Computed values

## Sr3Pd7Si2 (R-3m)
r²SCAN results
remark: metallic, and in good metals electrons carry most of the heat
B/G ratio: 2.78
v_l: 4.12 km/s
transverse sound velocity: 2.03 km/s
mean acoustic wave velocity: 2.28 km/s
Debye characteristic temperature: 253 K
minimum lattice contribution to the thermal conductivity: 0.63 W/m·K

## CaTeO4 (Pbcn)
r²SCAN results
B/G ratio: 2.14
v_l: 5.76 km/s
transverse sound velocity: 3.09 km/s
mean acoustic wave velocity: 3.45 km/s
Debye characteristic temperature: 428 K
minimum lattice contribution to the thermal conductivity: 1.2 W/m·K

## orthorhombic NiRu₃Zr₄ (No. 47)
r²SCAN results
remark: metallic, and in good metals electrons carry most of the heat
B/G ratio: 2.42
v_l: 5.57 km/s
transverse sound velocity: 2.88 km/s
mean acoustic wave velocity: 3.22 km/s
Debye characteristic temperature: 372 K
minimum lattice contribution to the thermal conductivity: 0.95 W/m·K

## Sr5Mg2In (Pbam)
r²SCAN results
remark: metallic, and in good metals electrons carry most of the heat
B/G ratio: 1.68
v_l: 3.28 km/s
transverse sound velocity: 1.89 km/s
mean acoustic wave velocity: 2.10 km/s
Debye characteristic temperature: 182 K
minimum lattice contribution to the thermal conductivity: 0.33 W/m·K

## monoclinic CrN₆Ti₅ (No. 12)
r²SCAN results
remark: metallic, and in good metals electrons carry most of the heat
B/G ratio: 1.46
v_l: 10.0 km/s
transverse sound velocity: 5.98 km/s
mean acoustic wave velocity: 6.62 km/s
Debye characteristic temperature: 935 K
minimum lattice contribution to the thermal conductivity: 2.7 W/m·K

## tetragonal Au₂CuPt (No. 123)
r²SCAN results
remark: metallic, and in good metals electrons carry most of the heat
B/G ratio: 5.08
v_l: 3.62 km/s
transverse sound velocity: 1.43 km/s
mean acoustic wave velocity: 1.62 km/s
Debye characteristic temperature: 193 K
minimum lattice contribution to the thermal conductivity: 0.58 W/m·K

## rhombohedral indium zinc sulfide (ZnIn₂S₄) (No. 160)
r²SCAN+rVV10 results
B/G ratio: 2.53
v_l: 4.25 km/s
transverse sound velocity: 2.16 km/s
mean acoustic wave velocity: 2.42 km/s
Debye characteristic temperature: 255 K
minimum lattice contribution to the thermal conductivity: 0.59 W/m·K

## tetragonal Ag₅Ga₃Sr₂ (No. 115)
r²SCAN results
remark: metallic, and in good metals electrons carry most of the heat
B/G ratio: 2.84
v_l: 3.59 km/s
transverse sound velocity: 1.76 km/s
mean acoustic wave velocity: 1.97 km/s
Debye characteristic temperature: 209 K
minimum lattice contribution to the thermal conductivity: 0.50 W/m·K

## tetragonal As₂Ni₇Zn (No. 139)
r²SCAN results
remark: metallic, and in good metals electrons carry most of the heat
B/G ratio: 2.92
v_l: 5.54 km/s
transverse sound velocity: 2.69 km/s
mean acoustic wave velocity: 3.02 km/s
Debye characteristic temperature: 390 K
minimum lattice contribution to the thermal conductivity: 1.1 W/m·K

## tetragonal GaGePd₆ (No. 121)
r²SCAN results
remark: metallic, and in good metals electrons carry most of the heat
B/G ratio: 3.43
v_l: 4.61 km/s
transverse sound velocity: 2.11 km/s
mean acoustic wave velocity: 2.38 km/s
Debye characteristic temperature: 289 K
minimum lattice contribution to the thermal conductivity: 0.82 W/m·K

## Nb2MoIn (P4/mmm)
r²SCAN results
remark: metallic, and in good metals electrons carry most of the heat
B/G ratio: 2.73
v_l: 5.22 km/s
transverse sound velocity: 2.59 km/s
mean acoustic wave velocity: 2.91 km/s
Debye characteristic temperature: 329 K
minimum lattice contribution to the thermal conductivity: 0.84 W/m·K

## tetragonal Ga₉Y₂Zr (No. 123)
r²SCAN results
remark: metallic, and in good metals electrons carry most of the heat
B/G ratio: 2.09
v_l: 4.46 km/s
transverse sound velocity: 2.41 km/s
mean acoustic wave velocity: 2.69 km/s
Debye characteristic temperature: 304 K
minimum lattice contribution to the thermal conductivity: 0.74 W/m·K

## trigonal NiP₈Ta (No. 163)
r²SCAN results
remark: metallic, and in good metals electrons carry most of the heat
B/G ratio: 1.40
v_l: 7.11 km/s
transverse sound velocity: 4.30 km/s
mean acoustic wave velocity: 4.75 km/s
Debye characteristic temperature: 571 K
minimum lattice contribution to the thermal conductivity: 1.4 W/m·K

## monoclinic Cu₂GeHgSTe₃ (No. 8)
r²SCAN+rVV10 results
B/G ratio: 2.53
v_l: 3.70 km/s
transverse sound velocity: 1.88 km/s
mean acoustic wave velocity: 2.11 km/s
Debye characteristic temperature: 212 K
minimum lattice contribution to the thermal conductivity: 0.48 W/m·K

## trigonal BaO₈P₂Sn (No. 147)
r²SCAN results
B/G ratio: 1.31
v_l: 4.90 km/s
transverse sound velocity: 3.02 km/s
mean acoustic wave velocity: 3.33 km/s
Debye characteristic temperature: 414 K
minimum lattice contribution to the thermal conductivity: 1.1 W/m·K

## trigonal Ag₂NiO₃ (No. 164)
r²SCAN+U results
remark: metallic, and in good metals electrons carry most of the heat
B/G ratio: 6.56
v_l: 4.91 km/s
transverse sound velocity: 1.75 km/s
mean acoustic wave velocity: 1.98 km/s
Debye characteristic temperature: 264 K
minimum lattice contribution to the thermal conductivity: 0.93 W/m·K

## orthorhombic Co₂Ga₉Sc₃ (No. 71)
r²SCAN results
remark: metallic, and in good metals electrons carry most of the heat
B/G ratio: 1.50
v_l: 5.48 km/s
transverse sound velocity: 3.25 km/s
mean acoustic wave velocity: 3.60 km/s
Debye characteristic temperature: 428 K
minimum lattice contribution to the thermal conductivity: 1.1 W/m·K

## orthorhombic FeGe₄La₂Rh (No. 38)
r²SCAN results
remark: metallic, and in good metals electrons carry most of the heat
B/G ratio: 2.08
v_l: 4.57 km/s
transverse sound velocity: 2.47 km/s
mean acoustic wave velocity: 2.76 km/s
Debye characteristic temperature: 301 K
minimum lattice contribution to the thermal conductivity: 0.71 W/m·K

## orthorhombic As₂CrV (No. 26)
r²SCAN results
remark: metallic, and in good metals electrons carry most of the heat
B/G ratio: 1.23
v_l: 5.55 km/s
transverse sound velocity: 3.46 km/s
mean acoustic wave velocity: 3.81 km/s
Debye characteristic temperature: 447 K
minimum lattice contribution to the thermal conductivity: 1.1 W/m·K

## Zr5Zn3 (P4/mmm)
r²SCAN results
remark: metallic, and in good metals electrons carry most of the heat
B/G ratio: 2.44
v_l: 4.90 km/s
transverse sound velocity: 2.53 km/s
mean acoustic wave velocity: 2.83 km/s
Debye characteristic temperature: 311 K
minimum lattice contribution to the thermal conductivity: 0.75 W/m·K

## monoclinic F₅LaNi (No. 15)
r²SCAN+U results
B/G ratio: 3.17
v_l: 5.22 km/s
transverse sound velocity: 2.46 km/s
mean acoustic wave velocity: 2.77 km/s
Debye characteristic temperature: 327 K
minimum lattice contribution to the thermal conductivity: 0.89 W/m·K

## Y5Rh4Au (P4/mmm)
r²SCAN results
remark: metallic, and in good metals electrons carry most of the heat
B/G ratio: 3.03
v_l: 4.33 km/s
transverse sound velocity: 2.07 km/s
mean acoustic wave velocity: 2.33 km/s
Debye characteristic temperature: 253 K
minimum lattice contribution to the thermal conductivity: 0.63 W/m·K

## HoAg2In (Fm-3m)
r²SCAN results
remark: metallic, and in good metals electrons carry most of the heat
B/G ratio: 3.16
v_l: 3.56 km/s
transverse sound velocity: 1.68 km/s
mean acoustic wave velocity: 1.89 km/s
Debye characteristic temperature: 205 K
minimum lattice contribution to the thermal conductivity: 0.51 W/m·K

## monoclinic Ag₂Sn₂Te₃ (No. 14)
r²SCAN+rVV10 results
remark: metallic, and in good metals electrons carry most of the heat
B/G ratio: 3.37
v_l: 2.68 km/s
transverse sound velocity: 1.24 km/s
mean acoustic wave velocity: 1.39 km/s
Debye characteristic temperature: 135 K
minimum lattice contribution to the thermal conductivity: 0.30 W/m·K

## tetragonal Fe₂Ir₃Zn (No. 123)
r²SCAN results
remark: metallic, and in good metals electrons carry most of the heat
B/G ratio: 2.33
v_l: 5.00 km/s
transverse sound velocity: 2.61 km/s
mean acoustic wave velocity: 2.92 km/s
Debye characteristic temperature: 365 K
minimum lattice contribution to the thermal conductivity: 1.0 W/m·K

## trigonal InPdPtY (No. 164)
r²SCAN results
remark: metallic, and in good metals electrons carry most of the heat
B/G ratio: 3.20
v_l: 4.04 km/s
transverse sound velocity: 1.90 km/s
mean acoustic wave velocity: 2.13 km/s
Debye characteristic temperature: 233 K
minimum lattice contribution to the thermal conductivity: 0.59 W/m·K

## monoclinic Cu₂Ga₂Ni₅ (No. 12)
r²SCAN results
remark: metallic, and in good metals electrons carry most of the heat
B/G ratio: 2.87
v_l: 5.41 km/s
transverse sound velocity: 2.64 km/s
mean acoustic wave velocity: 2.96 km/s
Debye characteristic temperature: 393 K
minimum lattice contribution to the thermal conductivity: 1.2 W/m·K

## monoclinic B₂Cs₂Ga₂O₇ (No. 14)
r²SCAN results
B/G ratio: 2.06
v_l: 3.71 km/s
transverse sound velocity: 2.02 km/s
mean acoustic wave velocity: 2.25 km/s
Debye characteristic temperature: 264 K
minimum lattice contribution to the thermal conductivity: 0.67 W/m·K

## AuTeI (P21/c)
r²SCAN+rVV10 results
B/G ratio: 2.31
v_l: 2.02 km/s
transverse sound velocity: 1.06 km/s
mean acoustic wave velocity: 1.18 km/s
Debye characteristic temperature: 110 K
minimum lattice contribution to the thermal conductivity: 0.22 W/m·K

## BaMg2Ga2N4 (Cm)
r²SCAN results
B/G ratio: 1.57
v_l: 6.72 km/s
transverse sound velocity: 3.94 km/s
mean acoustic wave velocity: 4.37 km/s
Debye characteristic temperature: 549 K
minimum lattice contribution to the thermal conductivity: 1.4 W/m·K

## monoclinic Cu₅Fe (No. 12)
r²SCAN results
remark: metallic, and in good metals electrons carry most of the heat
B/G ratio: 2.78
v_l: 5.15 km/s
transverse sound velocity: 2.54 km/s
mean acoustic wave velocity: 2.85 km/s
Debye characteristic temperature: 375 K
minimum lattice contribution to the thermal conductivity: 1.1 W/m·K

## tetragonal GaMg₂Sc (No. 123)
r²SCAN results
remark: metallic, and in good metals electrons carry most of the heat
B/G ratio: 1.82
v_l: 5.50 km/s
transverse sound velocity: 3.10 km/s
mean acoustic wave velocity: 3.45 km/s
Debye characteristic temperature: 379 K
minimum lattice contribution to the thermal conductivity: 0.89 W/m·K